Crystal; Symmetry; System; Method; Mean atomic volume [Å³/atom]
N4 Nb2 Ta1 V1; Pmm2, No. 25; ε_biax = +2% in the (001) plane; r2SCAN+rVV10; 10.7
Ge7 Si2 Sn3; Cm, No. 8; ε_biax = +1% in the (010) plane; r²SCAN; 25.5